Simulation summary

Calculations on BaCa2Ge3O9 (P-1) with r2SCAN yield an electron effective mass along an axis tilted 9 degrees from [1−10] of 0.44 mₑ, a m_e* (18° from c*) of 0.46 mₑ and an electron effective mass along an axis tilted 18 degrees from [111] of 0.47 mₑ.